Computed values

| Compound | Space group | Method | Result |
|---|---|---|---|
| cobalt tetraborate | Cmcm | r2SCAN+U | hole effective mass along the b axis 8.3 m₀; effective hole mass along the crystallographic c axis 20 m₀; effective hole mass parallel to a 36 m₀ |
| SrV3O7 | Pnma | r2SCAN+U | effective hole mass along the crystallographic c axis 3.8 m₀; hole effective mass along the b axis 44 m₀ |